formula & system & theory & remark & mean initial-state O 1s binding-energy shift (relative to the same atoms without the defect) [eV] \\
\hline
amorphous InGaZnO$_{4}$ with a low mass density of 5.53 g cm⁻³ & 9 O atoms (those within 4 Å of the defect) at interstitial H (charge -1; as H on metal; nearest metals In at 2.0 Å, In at 2.0 Å, Zn at 2.4 Å, Zn at 2.9 Å and In at 3.1 Å) & r2SCAN & not checked against measurements; a learned potential made the glass; usually not the lowest form at this charge; without the cell's charged background, about 0.2 eV higher per unit of positive charge & -0.13 \\